| compound | space group | system | functional | remark | direction-averaged hole mass m_h (harmonic mean) [m_0] |
|---|---|---|---|---|---|
| RbFr3BrCl3 | Amm2, orthorhombic | - | DFT (PBEsol) | doubtful | 1.402 |
| C7Br9N | Fdd2, orthorhombic | - | r2SCAN+D4 | doubtful | 5.156 |
| Ga2SeTe2 | Imm2, orthorhombic | +2.25% [100] uniaxial strain, lateral dimensions fixed | DFT (PBEsol) | doubtful | 0.291 |
| SiSSe | P2_1/c, monoclinic | +1% uniaxial strain parallel to [001] | r2SCAN+D3(BJ) | doubtful | 1.825 |